Computed values

Co2Ni5Al in I4/mmm, elements: metals / r2SCAN / lowest formation energy of an AB + BA antisite defect pair 0.18 eV
AgTe5 in Cmcm / r2SCAN+D4 / magnetic moment per atom 0.00 Bohr magnetons per atom
Ca8Sn2Te9 in P-3m1, (01-16) surface / r2SCAN / surface energy per unit area 0.39 J/m2
millerite (nickel(II) sulfide) in R3m / r2SCAN / G 65 GPa / tensile modulus 150 GPa
Ge2Si17 in Imma / HSE06 / magnetic moment per atom 0.00 Bohr magnetons per atom
(21-30)-oriented Ba3NTe surface in P6_3/mmc / r2SCAN / workfunction 2.33 eV
(1-30)-oriented Zn3AsTe2 surface in P1 / r2SCAN+rVV10 / surface energy per unit area 0.50 J/m2
Pb4Zr3TiO12 in I4mm, (001) surface / r2SCAN (remark: may be polar) / surface energy per unit area 1.98 J/m2
HfTiCu in P6_3/mmc / r2SCAN / E_f 0.04 eV per atom
CsCuAl2Te4 in Ima2, Ni dopant on a Cu site (Ni_Cu) / the study of a defect (r2SCAN+rVV10, along one configuration coordinate) / room-temperature linewidth of the acceptor emission band 0.28 eV / Huang-Rhys factor of the defect 8.3
Bi4O9 in R-3m / r2SCAN / theoretical band gap Eg 1.34 eV
MgCu3 in R-3m / r2SCAN / average volume per atom 13.5 Å3/atom
K2BeH4 in Pnma / r2SCAN / bulk elastic modulus 21 GPa
Gd6O(CO3)6(OH)4 in P3 / r2SCAN / average volume per atom 10.4 Å3/atom
LiGdHg30Se8S24 in Cm / HSE06 / theoretical band gap Eg 0.62 eV
YPd5Ag2Hg2 in Cmmm / r2SCAN / E_f -0.41 eV per atom